At the r²SCAN on HSE06 geometries level, a Co-for-Al substitution in 2H-AlN (charge +1, spin 5/2, about C3v symmetry, nucleus: N with 4 Al at 1.89 Å, 4.74 Å from the atom with the most spin, mean of 9 alike) shows a ¹⁴N nuclear quadrupole coupling constant of 0.12 MHz and a Voronoi atomic spin population ρ of 0.015 electrons.